Calculated properties

* 4% biaxially tensile-strained free-standing ML 2H-MoS2 containing one Mo_S defect: rev-vdW-DF2 favored charge state with the Fermi energy at the gap centre 0.00 e
* Li adatom on free-standing monolayer 2H-WS2: HSE06 favored charge state with the Fermi energy at the gap centre 1 e, q_max (stable charge states) 1 e, minimum stable charge state 0.00 e
* W interstitial inside the layer of free-standing monolayer 2H-WSe2: rev-vdW-DF2 favored charge state with the Fermi energy at the gap centre 0.00 e